Crystal & System & Method & Remark & Result \\
\hline
isolated neutral Te–Os atom pair & head-on approach along the lowest potential curve found, at the stated c.m. energy & scalar-relativistic MP2 & not checked against measurements; lacks spin-orbit coupling, which matters here & classical turning point at 1 eV 1.910 Å; classical turning point at 3 eV 1.837 Å; classical turning point at 10 eV 1.695 Å; classical turning point at 30 eV 1.510 Å; classical turning point at 100 eV 1.258 Å \\
an isolated pair of neutral He and As atoms & lowest electronic state found, head-on collision, by centre-of-mass energy & scalar-relativistic PBE0 & not checked against measurements & classical turning point at 1000 eV 0.2316 Å; classical turning point at 3000 eV 0.1318 Å \\
isolated neutral Ga–Ge atom pair & head-on approach along the lowest potential curve found, at the stated c.m. energy & scalar-relativistic ωB97M-V & not checked against measurements & classical turning point at 1000 eV 0.575 Å; classical turning point at 3000 eV 0.4004 Å \\
isolated neutral Ag–Lu atom pair & head-on approach along the lowest potential curve found, at the stated c.m. energy & scalar-relativistic LDA & not checked against measurements & classical turning point at 1000 eV 0.717 Å; classical turning point at 3000 eV 0.529 Å \\
an isolated pair of neutral Ar and La atoms & lowest electronic state found, head-on collision, by centre-of-mass energy & scalar-relativistic LDA & not checked against measurements & classical turning point at 1000 eV 0.596 Å; classical turning point at 3000 eV 0.4086 Å \\
isolated neutral Cl–Cu atom pair & head-on approach along the lowest potential curve found, at the stated c.m. energy & scalar-relativistic MP2 & not checked against measurements & classical turning point at 1000 eV 0.4912 Å; classical turning point at 3000 eV 0.3276 Å \\
an isolated pair of neutral S and Tc atoms & lowest electronic state found, head-on collision, by centre-of-mass energy & scalar-relativistic PBE0 & not checked against measurements & classical turning point at 1000 eV 0.541 Å; classical turning point at 3000 eV 0.3694 Å \\
isolated neutral As–Bi atom pair & head-on approach along the lowest potential curve found, at the stated c.m. energy & scalar-relativistic CCSD(T) & not checked against measurements & classical turning point at 300 eV 0.951 Å \\
isolated neutral Ti–Hg atom pair & head-on approach along the lowest potential curve found, at the stated c.m. energy & scalar-relativistic ωB97M-V & not checked against measurements & classical turning point at 1000 eV 0.646 Å; classical turning point at 3000 eV 0.4594 Å \\
isolated neutral Cl–Nb atom pair & head-on approach along the lowest potential curve found, at the stated c.m. energy & scalar-relativistic ωB97M-V & not checked against measurements & classical turning point at 1000 eV 0.544 Å; classical turning point at 3000 eV 0.3717 Å \\
isolated neutral H–Li atom pair & head-on approach along the lowest potential curve found, at the stated c.m. energy & scalar-relativistic CCSD(T) & not checked against measurements; less sure, as one determinant describes the pair poorly & classical turning point at 30 eV 0.3917 Å \\
isolated neutral V–Xe atom pair & head-on approach along the lowest potential curve found, at the stated c.m. energy & scalar-relativistic MP2 & not checked against measurements & classical turning point at 1 eV 2.334 Å; classical turning point at 3 eV 2.078 Å; classical turning point at 10 eV 1.754 Å; classical turning point at 30 eV 1.464 Å; classical turning point at 100 eV 1.148 Å; classical turning point at 300 eV 0.876 Å \\
an isolated pair of neutral Ge and Ba atoms & lowest electronic state found, head-on collision, by centre-of-mass energy & scalar-relativistic MP2 & not checked against measurements & classical turning point at 1000 eV 0.669 Å; classical turning point at 3000 eV 0.4719 Å \\
isolated neutral H–Pb atom pair & head-on approach along the lowest potential curve found, at the stated c.m. energy & scalar-relativistic r2SCAN & not checked against measurements & classical turning point at 300 eV 0.387 Å; classical turning point at 1000 eV 0.2305 Å; classical turning point at 3000 eV 0.1341 Å \\
isolated neutral N–Sb atom pair & head-on approach along the lowest potential curve found, at the stated c.m. energy & scalar-relativistic MP2 & not checked against measurements & classical turning point at 1 eV 1.459 Å; classical turning point at 3 eV 1.413 Å; classical turning point at 10 eV 1.304 Å; classical turning point at 30 eV 1.141 Å; classical turning point at 100 eV 0.898 Å; classical turning point at 300 eV 0.666 Å \\
isolated neutral Ta–Tl atom pair & head-on approach along the lowest potential curve found, at the stated c.m. energy & scalar-relativistic PBE0 & not checked against measurements & classical turning point at 300 eV 1.022 Å; classical turning point at 1000 eV 0.779 Å; classical turning point at 3000 eV 0.588 Å \\
isolated neutral He–Cl atom pair & head-on approach along the lowest potential curve found, at the stated c.m. energy & scalar-relativistic CCSD(T) & not checked against measurements & classical turning point at 1000 eV 0.183 Å; classical turning point at 3000 eV 0.0928 Å \\
an isolated pair of neutral S and Ti atoms & lowest electronic state found, head-on collision, by centre-of-mass energy & scalar-relativistic PBE0 & not checked against measurements & classical turning point at 1 eV 1.577 Å; classical turning point at 3 eV 1.522 Å; classical turning point at 10 eV 1.388 Å; classical turning point at 30 eV 1.186 Å; classical turning point at 100 eV 0.925 Å; classical turning point at 300 eV 0.699 Å \\
isolated neutral Be–Tl atom pair & head-on approach along the lowest potential curve found, at the stated c.m. energy & scalar-relativistic MP2 & not checked against measurements; lacks spin-orbit coupling, which matters here & classical turning point at 1 eV 1.920 Å; classical turning point at 3 eV 1.713 Å; classical turning point at 10 eV 1.401 Å; classical turning point at 30 eV 1.123 Å; classical turning point at 100 eV 0.844 Å; classical turning point at 300 eV 0.616 Å \\
isolated neutral Mn–Au atom pair & head-on approach along the lowest potential curve found, at the stated c.m. energy & scalar-relativistic r2SCAN & not checked against measurements & classical turning point at 1000 eV 0.649 Å; classical turning point at 3000 eV 0.4699 Å \\
isolated neutral N–Ru atom pair & head-on approach along the lowest potential curve found, at the stated c.m. energy & scalar-relativistic PBE0 & not checked against measurements & classical turning point at 1000 eV 0.4234 Å; classical turning point at 3000 eV 0.2754 Å \\
an isolated pair of neutral Zn atoms & lowest electronic state found, head-on collision, by centre-of-mass energy & scalar-relativistic PBE0 & not checked against measurements & classical turning point at 1 eV 2.133 Å; classical turning point at 3 eV 1.847 Å; classical turning point at 10 eV 1.535 Å; classical turning point at 30 eV 1.266 Å; classical turning point at 100 eV 1.005 Å; classical turning point at 300 eV 0.780 Å \\
isolated neutral Al–Cr atom pair & head-on approach along the lowest potential curve found, at the stated c.m. energy & scalar-relativistic LDA & not checked against measurements & classical turning point at 1000 eV 0.4316 Å; classical turning point at 3000 eV 0.2826 Å \\
isolated neutral P–I atom pair & head-on approach along the lowest potential curve found, at the stated c.m. energy & scalar-relativistic Hartree-Fock & not checked against measurements & classical turning point at 1 eV 1.988 Å; classical turning point at 3 eV 1.871 Å; classical turning point at 10 eV 1.667 Å; classical turning point at 30 eV 1.424 Å; classical turning point at 100 eV 1.107 Å; classical turning point at 300 eV 0.824 Å \\
isolated neutral Li–Cs atom pair & head-on approach along the lowest potential curve found, at the stated c.m. energy & scalar-relativistic MP2 & not checked against measurements & classical turning point at 10 eV 1.491 Å; classical turning point at 30 eV 1.149 Å; classical turning point at 100 eV 0.802 Å; classical turning point at 300 eV 0.559 Å; classical turning point at 1000 eV 0.3448 Å; classical turning point at 3000 eV 0.2095 Å \\
isolated neutral V–Ir atom pair & head-on approach along the lowest potential curve found, at the stated c.m. energy & scalar-relativistic MP2 & not checked against measurements; lacks spin-orbit coupling, which matters here; far from CCSD(T), as second order isn't enough & classical turning point at 1 eV 1.488 Å; classical turning point at 3 eV 1.457 Å; classical turning point at 10 eV 1.379 Å; classical turning point at 30 eV 1.248 Å \\
isolated neutral Cu–Cs atom pair & head-on approach along the lowest potential curve found, at the stated c.m. energy & scalar-relativistic CCSD(T) & not checked against measurements & classical turning point at 1 eV 2.038 Å; classical turning point at 3 eV 1.877 Å; classical turning point at 10 eV 1.632 Å; classical turning point at 30 eV 1.381 Å; classical turning point at 100 eV 1.105 Å \\
an isolated pair of neutral Ca and As atoms & lowest electronic state found, head-on collision, by centre-of-mass energy & scalar-relativistic PBE0 & not checked against measurements & classical turning point at 1 eV 2.001 Å; classical turning point at 3 eV 1.848 Å; classical turning point at 10 eV 1.594 Å; classical turning point at 30 eV 1.318 Å; classical turning point at 100 eV 1.030 Å; classical turning point at 300 eV 0.767 Å \\
isolated neutral Ne–Y atom pair & head-on approach along the lowest potential curve found, at the stated c.m. energy & scalar-relativistic PBE0 & not checked against measurements & classical turning point at 1000 eV 0.4643 Å; classical turning point at 3000 eV 0.3031 Å \\
an isolated pair of neutral Ga and Cs atoms & lowest electronic state found, head-on collision, by centre-of-mass energy & scalar-relativistic r2SCAN & not checked against measurements & classical turning point at 1 eV 2.324 Å; classical turning point at 3 eV 2.106 Å; classical turning point at 10 eV 1.791 Å; classical turning point at 30 eV 1.484 Å; classical turning point at 100 eV 1.157 Å; classical turning point at 300 eV 0.900 Å \\
isolated neutral Mg–Pt atom pair & head-on approach along the lowest potential curve found, at the stated c.m. energy & scalar-relativistic CCSD(T) & not checked against measurements; lacks spin-orbit coupling, which matters here & classical turning point at 1 eV 1.783 Å; classical turning point at 3 eV 1.690 Å; classical turning point at 10 eV 1.510 Å; classical turning point at 30 eV 1.289 Å; classical turning point at 100 eV 1.024 Å \\
isolated neutral Zr–Rh atom pair & head-on approach along the lowest potential curve found, at the stated c.m. energy & scalar-relativistic LDA & not checked against measurements & classical turning point at 1 eV 1.575 Å; classical turning point at 3 eV 1.541 Å; classical turning point at 10 eV 1.456 Å; classical turning point at 30 eV 1.316 Å; classical turning point at 100 eV 1.108 Å; classical turning point at 300 eV 0.902 Å \\